Computed values

fluorinated wurtzite ZnO(0001), with 5.6 bridging F per nm², surface Zn atom (bonded to 3 O, and to Cl of the adsorbate; 1.1 Å below the adsorbate-free surface's top heavy atom; one of 3 alike) beside reacted SiMe3Cl (split into C3H9FSi (with F from the slab, with no bond to the surface) and Cl (on Zn)), adsorbate coverage of 0.92 per nm² | HSE06 ΔSCF on r2SCAN+rVV10 geometries (remark: its lab check passed, but had no case like this; the slab has an unscreened polarization field; the slab's own field lowers the top's lines by roughly 0.2 eV against the substrate's; other products may be lower) | ΔEB(Zn 2p3/2) relative to the substrate line: 0.62 eV
adsorbate-free Rh (111) facet, Zn atom (bonded to 3 Rh of the surface) of the adsorbed product of the step ZnEt* → Zn* + Et* (earlier: ZnEt2 dissociates at its bond to Et), adsorbate coverage of 1.01 per nm² | RPBE ΔSCF on r2SCAN+rVV10 geometries (remark: not checked against measurements; the product may have lower forms) | work-function-corrected Zn 2p3/2 core-level shift relative to Zn bonded to 2 C in gaseous ZnEt2 (adsorbate-free surface Φ added): -2.26 eV
amorphous Al2O3 with 7.2 OH per nm², Zn atom (in C2H5Zn; bonded to C, and to 2 O of the surface) of the adsorbed product of the step O-H* + ZnEt2 → O-ZnEt* + C2H6, coverage 0.90 per nm² | HSE06 ΔSCF on r2SCAN+rVV10 geometries (remark: not checked against measurements; one small patch, and a learned potential made the glass; the surface is metastable, as it has a lower form; the product may have lower forms) | core-level Zn 2p3/2 binding-energy shift relative to Zn bonded to 2 C in gaseous ZnEt2: -0.65 eV
amorphous InGaZnO4 with 6.9 OH per nm², surface Zn atom (bonded to 4 O; 2.6 Å below the adsorbate-free surface's top heavy atom) beside intact adsorbed HF, coverage 0.86 per nm² | HSE06 ΔSCF on r2SCAN+rVV10 geometries (remark: its lab check passed, but had no case like this; one small patch, and a learned potential made the glass; the surface is metastable, as it has a lower form; at best metastable, as a reacted form is lower; a bond of the surface opens) | ΔEB(Zn 2p3/2) relative to the substrate line: 0.18 eV